DFT results

DFT-LDA gives ordered AlTe0.5Se0.25S0.25 (P3m1, trigonal) (biaxially strained by +0.8% in the (0001) plane) a computed smallest direct gap of 0.845 eV.